Calculated properties

crystal; functional; band offset CBM(Cd0.8125Mg0.1875Te) − CBM(CdTe) [eV]; band offset VBM(CdTe) − VBM(Cd0.8125Mg0.1875Te) [eV]; calculated Eg(CdTe) [eV]; calculated Eg(Cd0.8125Mg0.1875Te) [eV]
junction between CdTe and CdMgTe (Cd content 81.25%) grown on CdTe(001); HSE06 + spin-orbit coupling; 0.170; 0.119; 1.27; 1.55